orthorhombic Zr$_{2}$ON$_{2}$ [Ibca] by DFT-r2SCAN -> volume 13 Å³/atom
orthorhombic Ti$_{4}$VB$_{2}$S$_{2}$ [Cmce] by DFT-PBEsol -> volume 12 Å³/atom
tetragonal ordered Hf$_{0.5}$Zr$_{0.5}$N [I4$_{1}$/amd] by DFT-r2SCAN -> volume 12 Å³/atom
TlBiO3 [R3c] by DFT-HSE06 -> volume 16 Å³/atom